DFT results

* Au<sub>2</sub>Cu<sub>2</sub>SbSn (I4mm): r2SCAN calculated band gap 0.00 eV
* zinc blende GaN, biaxial ε<sub>∥</sub> = +0.75%, (001) plane: HSE06@PBE calculated band gap 2.65 eV; vs experimental value: unstrained GaN (zincblende, F-43m): band gap 3.3 eV (0 K)